Simulation summary

With DD-RSH-CAM, we obtain for zincblende ScN a calculated band gap of 4.07 eV. As measured, ScN (Fm-3m) has a band gap of 0.9 eV.

Calculations on Ba3 Ca1 Mg1 (#63) with HISS yield a calculated band gap of 0.00 eV.

Calculations on a Cu2 K1 Na1 Te2(112̄0) slab (#164) (t_film = 4.4 Å) with HISS yield a calculated band gap of 3.13 eV.

Calculations on S2 Sn1 Sr1 (#11) with GW (G0W0 from r²SCAN) yield a calculated band gap of 0.92 eV.